DFT results

We ran r2SCAN+rVV10 on ZrWO4 (No. 141) and found that its volume is 10.3 Å³/atom.

We ran PET-OMat-S (machine-learned potential) on ScPtCuSn (F-43m) and found that its volume is 17.3 Å³/atom.

When ordered SnS0.2Se0.8 (No. 139) is calculated with r2SCAN, the volume is 26.7 Å³/atom.

We ran r2SCAN on Nb3WPt2Al6 (No. 160) and found that its volume is 15.4 Å³/atom.

When Cd4S2TeSe (No. 82) is calculated with HSE06, the volume is 28.6 Å³/atom.

When BaSrIrGa (No. 160) is calculated with PET-OMAD-S (machine-learned potential), the volume is 34.4 Å³/atom.

When Ti6CrMn3Ir2 (Amm2) is calculated with HSE06, the volume is 14.0 Å³/atom.

We ran PET-OMat-S (machine-learned potential) on ordered Sr3In0.5Al0.5 (No. 139) and found that its volume is 43.7 Å³/atom.

We ran HSE06 on Be2Ge2P3Sb (No. 5) and found that its volume is 19.1 Å³/atom.

When Ti3Co2Ni2Zn (No. 8) is calculated with r2SCAN (remark: doubtful), the volume is 12.9 Å³/atom.

We ran PET-OMat-S (machine-learned potential) on BaCoTe2O8 (No. 12) and found that its volume is 17.4 Å³/atom.

We ran r2SCAN+D3(BJ) on HfZrTaTe2Se4 (No. 8) and found that its volume is 26.3 Å³/atom.